First-principles data

Task: estimate the PBEsol on r²SCAN+rVV10 geometries result for an Sc_Al–O_N complex at the 180° domain wall lying in the (10-10) plane of wurtzite AlN (zigzag IDB*, defect charge +1 e, positions (0.333, 0.667, 0) and (-0.333, 0.333, 0) in fractions of the non-polar parent unit cell, 1 defect/93 Å² of domain wall, wall constrained to stay flat while moving) (remark: not checked against measurements; uncorrected for its images' field, which can attract the wall).
Answer: highest overall climb for the wall to pass the defect (easier direction) 3.074 eV and highest overall climb for the wall to pass the defect (harder direction) 3.104 eV

Task: estimate the r2SCAN meta-GGA result for an O atom (of a hydroxyl; neighbours In at 2.12 Å (which has 5 O), In at 2.28 Å (6 O), In at 2.30 Å (6 O); H at 0.987 Å; 0.99 Å from the defect) at interstitial H (charge +1; as a hydroxyl; nearest metals In at 2.4 Å, Ga at 2.7 Å, In at 2.7 Å, In at 2.8 Å and In at 2.9 Å) in amorphous indium gallium oxide with an atomic In:Ga ratio of 3:1 (remark: not checked against measurements; a learned potential made the glass; without the cell's charged background, about 0.2 eV higher per unit of positive charge; with the core hole its sign may differ).
Answer: initial-state O 1s binding-energy shift (relative to its element's mean in the defect-free film) 1.01 eV and initial-state O 1s binding-energy shift (relative to the same atom without the defect) 1.70 eV

Task: estimate the r²SCAN+rVV10 result for a C_i center in CdI2-type HfS2.
Answer: Bader charge of the C atom (defect charge +4) -0.40 e, Bader charge of the C atom (defect charge +2) -1.48 e, Bader charge of the C atom (defect charge +1) -1.40 e, Bader charge of the C atom (defect charge -1) -1.30 e and Bader charge of the C atom (defect charge -2) -1.38 e

Task: estimate the PBEsol on rescaled r²SCAN geometries result for an O_i center in W (Im-3m) (minimum-energy position, CN = 4 (O–W), via dissociation of H2O into dissolved O and free H2) (remark: the same calculation in r2SCAN missed its lab check on heats of solution).
Answer: solution energy (without zero-point energy) 3.30 eV and solution energy (with zero-point energy from r2SCAN) 3.12 eV

Task: estimate the PBEsol on r²SCAN geometries result for interstitially incorporated Rh in amorphous WN (largest-void insertion with ionic relaxation, mean of the per-site values) (remark: the same calculation in r2SCAN missed its lab check; a learned potential made the glass; the glass settled further at some sites; single hops understate the barrier to diffusion).
Answer: barrier of the easiest single hop 1.39 eV and solution energy at the easiest hop's saddle (against bulk Rh) 1.67 eV

Q: What does r²SCAN + T-matrix and Boltzmann transport give for a Zn_Ge center in zinc-blende GeSi (ordered structure, -2 charge state, defect concentration 1×10²⁰ cm⁻³, electron-phonon scattering neglected) (remark: this method missed its lab check on dopants that give free carriers; the real, disordered material conducts heat much less well)?
A: The lattice thermal conductivity at 300 K (free paths limited by boundaries to 20 nm) is 9.07 W/(m K), the lattice thermal conductivity at 300 K (free paths limited by boundaries to 100 nm) is 21.9 W/(m K) and the lattice thermal conductivity at 300 K (free paths limited by boundaries to 1000 nm) is 49.1 W/(m K).

Q: What does RPBE//rev-vdW-DF2 give for the reaction Pt(MeCp)(CH3)3(g) + 1/3 Si3H8(g) → PtSi(s) + cyclo[C(CH2)CHCHCHCH](g) + 3/2 C2H4(g) + 10/3 H2(g) (remark: this method missed its lab check, putting depositions too far uphill)?
A: The electronic reaction energy is -0.02 eV, the reaction free energy with each gas at 1 bar (200 °C) is -3.14 eV, the reaction free energy with each gas at 1 bar (300 °C) is -3.68 eV and the reaction free energy with each gas at 1 bar (400 °C) is -4.22 eV.

Task: estimate the r2SCAN meta-GGA result for Pca2₁ HfO2 (epitaxial constraint: polar phase (101), biaxial strain +1%, orientation chosen by lowest energy for this phase) (remark: not checked against measurements).
Answer: energy relative to the polar Pca21 film -0.4 meV per formula unit

Q: What does r²SCAN on r²SCAN+rVV10 geometries give for a C atom (in C6H15InN; bonded to 3 H and In) of reacted (3-dimethylaminopropyl)dimethylindium (split into C6H15InN (on O) and CH3 (on In)) on bare amorphous InGaZnO4 substrate (coverage 0.86 × 10¹⁴ cm⁻²) (remark: one small patch, and a learned potential made the glass; other products may be lower)?
A: The Bader charge of C (ground state) is -0.39 e, the Bader charge of C (with the core hole, counting its charge) is -1.20 e and the adsorbate's gain of Bader electrons with the core hole (which overstates the charge transfer) is 0.10.

Task: estimate the r2SCAN meta-GGA result for interstitial Mg in tetragonal PbTiO3 (P4mm).
Answer: distance from the Mg atom to its nearest neighbour, O (charge +2) 1.93 Å and distance from the Mg atom to its nearest neighbour, O (charge +1) 1.92 Å

Q: What does transition-state theory on ωB97M(2)//PBE0-D3(BJ) give for the gas-phase reaction MoBr4 + NH3 → MoBr3(NH2) + HBr (remark: not checked against measurements; the barrier from the reactants' complex may be much higher)?
A: The log10 of the rate per molecule in s⁻¹ under 100 Pa of the co-reactant (200 °C) is -4.5, the log10 of the rate per molecule in s⁻¹ under 100 Pa of the co-reactant (300 °C) is -3.0 and the log10 of the rate per molecule in s⁻¹ under 100 Pa of the co-reactant (400 °C) is -2.0.

Q: What does RPBE-D3//r²SCAN+rVV10 give for H2O on fluorinated α-Al2O3(0001) (5.1 terminal and 5.1 bridging F per nm²) (associative (non-dissociative) adsorption at 0.73 nm⁻²) (remark: not checked against measurements; a bond of the surface opens)?
A: The adsorption energy (negative if bound) is -1.08 eV.